reaction Rh(CH2CHCH2)(CO)2* → Rh(CO)2* + CH2CHCH2* on Si-terminated MnP-type RhSi(011) (axes b < a < c) precovered with 7.6 Cl per nm², in-plane cell area 1.58 nm² by harmonic transition-state theory on RPBE//rev-vdW-DF2 (remark: the layer rearranges into a higher form than its reference, and a lower one may exist; the barrier may be too high, as the path starts above the reactants' lowest state; may be too fast, as any rise to the separated fragments isn't counted; the reactant is unbound in this method, so this means little) => log10 of the forward rate constant in s⁻¹ (200 °C) 10.1, log10 of the forward rate constant in s⁻¹ (300 °C) 10.8, log10 of the forward rate constant in s⁻¹ (400 °C) 11.3
OH-terminated m-HfO₂(-111) (terminal OH: 2.3 nm⁻², bridging OH: 2.3 nm⁻²), Zr atom (in C9H17N2Zr; bonded to 2 N and 5 C, and to 2 O of the surface) of the adsorbed product of the step O-H* + ZrCp(NMe2)3 → O-Zr(C5H5)(NMe2)2* + HNMe2, surface concentration Γ = 0.76 nm⁻² by r2SCAN ΔSCF on r2SCAN+rVV10 geometries (remark: its lab check passed, but had no case like this; its calibration, in a metal, may not carry over; the product may have lower forms; less sure for a transition metal in a compound) => core-level Zr 3d5/2 binding energy (from the vacuum level of the adsorbate-free surface, calibrated to one measured line) 186.10 eV
perovskite BaTiO₃/BaZrO₃ (110) superlattice, 2 and 2 cation planes in turn, stress-free, space group Pma2 by r2SCAN+rVV10 (remark: not checked against measurements) => effective coordination number of Ti 5, largest displacement of Ti from its ideal site 0.20 Å, mean bond length of Zr 2.091 Å, shortest bond of Zr 2.074 Å, effective coordination number of Zr 6, largest displacement of Zr from its ideal site 0.07 Å
reaction Rh(acac)(cod)* + O* → Rh(cod)* + CH3C(O)2CHC(CH3)O* on Rh(100), acac: acetylacetonate, cod: 1,5-cyclooctadiene by RPBE//rev-vdW-DF2 (remark: this method puts whole depositions too far uphill) => reaction energy (each species adsorbed separately) -0.24 eV
corundum (Al₂O₃), germanium–germanium defect pair (Ge_{Al}–Ge_{Al}), charge 0, atom: Ge with 6 O at 2.04 to 2.39 Å, part of the defect by HSE06 ΔSCF on r2SCAN geometries (remark: such values missed their lab check) => core-level Ge 2p binding-energy shift (relative to Ge on Al's site at charge +1) -2.40 eV
α-cristobalite SiO₂(101) surface with 4.9 single silanol groups per nm², surface O atom (bonded to H and Si, and to In of the adsorbate; donating an H bond to O; 0.3 Å below the adsorbate-free surface's top heavy atom) beside intact adsorbed InMe2Cl, surface concentration Γ = 0.61 nm⁻² by r2SCAN+rVV10 => bond length O-H 0.98 Å, bond length O-Si 1.66 Å, bond length O-In (to the adsorbate) 2.35 Å, hydrogen-bond length from H to its acceptor (donated to O) 2.11 Å
dimerized Si(100) (2×1) with a monolayer of F, one on each dimer atom, C atom (in C2H6N; bonded to 3 H and N; one of 2 alike) of reacted Sn(NMe2)4 (split into C6H18FN3Sn (with F from the slab, with no bond to the surface) and C2H6N (on Si)), surface concentration Γ = 0.85 nm⁻² by PBEsol ΔSCF on r2SCAN+rVV10 geometries (remark: its lab check passed, but had no case like this; other products may be lower) => core-level C 1s binding energy (from the vacuum level of the adsorbate-free surface, calibrated to one measured line) 291.07 eV
Mo(110) with half a monolayer of O adsorbed at three-fold hollows in a (2×1) pattern, C atom (bonded to 2 H and 2 C; one of 2 alike) of intact adsorbed tricarbonyl(1,3-cyclohexadiene)ruthenium, surface concentration Γ = 0.89 nm⁻² by r2SCAN ΔSCF on r2SCAN+rVV10 geometries (remark: not checked against measurements; a bond of the surface opens; the hole is probably overscreened in this small cell; a charge-transfer final state, so the main line may lie higher) => core-level C 1s binding-energy shift (relative to C bonded to 2 H and 2 C in gaseous Ru(chd)(CO)3, after adding the adsorbate-free surface's work function) -0.38 eV, final-state (screening) part of the C 1s shift (relative to C bonded to 2 H and 2 C in gaseous Ru(chd)(CO)3, after adding the adsorbate-free surface's work function) -1.44 eV
monoclinic Ga₂O₃, mercury at the gallium position (Hg_{Ga}), charge 0, spin 1/2, on the Ga site with 6 O at a mean 2.00 Å, about C1 symmetry, nucleus: O with 2 Ga at 1.84 to 1.95 Å and 1 Hg at 2.14 Å, 2.14 Å from the atom with the most spin by hybrid DFT (HSE06) => isotropic ¹⁷O hyperfine coupling a -42.8 MHz, axial ¹⁷O hyperfine coupling b (A∥ = a + 2b) -39.3 MHz, quadrupole coupling eQVzz/h of ¹⁷O 6.87 MHz, field-gradient asymmetry η 0.54, net spin on the atom (in its Voronoi cell) 0.233 electrons, net s spin on the atom (in its PAW sphere) 0.007 electrons
Aurivillius-phase SrBi₂Ta₂O₉ (Cmc2₁), manganese at the strontium position (Mn_{Sr}) by hybrid DFT (HSE06) => distance from the Mn atom to its nearest neighbour, O (charge +5) 1.83 Å, displacement of the Mn atom from the lattice site (charge +5) 1.12 Å, distance from the Mn atom to its nearest neighbour, O (charge +3) 1.72 Å, displacement of the Mn atom from the lattice site (charge +3) 1.03 Å, distance from the Mn atom to its nearest neighbour, O (charge +2) 1.78 Å, displacement of the Mn atom from the lattice site (charge +2) 1.21 Å
V_Si near the SiO₂/Si₀.₇₅Ge₀.₂₅(110) interface (Si₀.₇₅Ge₀.₂₅ pseudomorphic to Si), depth 8.7 Å in Si₀.₇₅Ge₀.₂₅ from interface 1, 4 Si nearest neighbours by DFT (r2SCAN) (remark: one site in one model; the defect moves or rebonds away from this site; a nearby site is lower; a lower state of another sort isn't counted; its rebonding leaves an atom further out short of a bond; not converged with the cell's size; the same calculation in HSE06 missed its lab check) => effective correlation energy U (charge -2) 0.81 eV, effective correlation energy U (charge -3) -0.03 eV
amorphous InZnO_x (In/Zn = 1/3), O atom (neighbours Zn at 1.91 Å (which has 4 O), Zn at 1.93 Å (4 O), Zn at 1.98 Å (4 O), Zn at 1.99 Å (4 O)), pristine, quenched model 7, 1 eV broadening, energies calibrated against the measured ZnO peak by r2SCAN with a full core hole (remark: not checked against measurements; a learned potential made the glass) => peak cross-section of the O K-edge absorption (1st of 3 peaks) 1.11 Mb, peak cross-section of the O K-edge absorption (2nd of 3 peaks) 0.90 Mb, peak cross-section of the O K-edge absorption (3rd of 3 peaks) 0.44 Mb